Simulation summary

We ran r²SCAN on trigonal BaSrSeSO8 in P3m1, trigonal (biaxially strained by -0.5% in the (10-10) plane) and found that its lowest zone-center optical phonon frequency (negative if imaginary) is -63.12 cm⁻¹, its average electronic part of the relative permittivity is 2.441 and its static refractive index n(0) averaged over directions is 1.562.
We ran revM06 on monoclinic LaCN2F in P21/m, monoclinic and found that its calculated electronic band gap is 6.0 eV.
When RuNiSi2 in Cm is calculated with HSE, the DOS within ~0.2 eV of EF is 0.203 states/eV per atom and the mean Fermi velocity ⟨vF⟩ is 4.003 10⁵ m/s.
We ran r²SCAN on tetragonal YFe2GeSi in I4mm, tetragonal (remark: doubtful: it relaxed to a cell whose proportions differ from the given one's by over 8%) and found that its volume is 16 Å³ per atom.
When hexagonal WVN2 in P-6, hexagonal is calculated with vdW-DF2, the volume is 10 Å³ per atom.
When monoclinic KTl2TaO4 in Cm, monoclinic (biaxially strained by -1.5% in the (001) plane) is calculated with HSE, the calculated min. direct gap is 4.055 eV.
When orthorhombic Ca2MgPAs in Cmc21, orthorhombic is calculated with r²SCAN+D4, the harmonic average of the effective mass of holes over crystal directions is 1.258 m_0.
We ran r²SCAN on MnRuAl in P4/nmm (remark: without LO-TO splitting) and found that its highest optical phonon frequency at Γ is 383 cm⁻¹.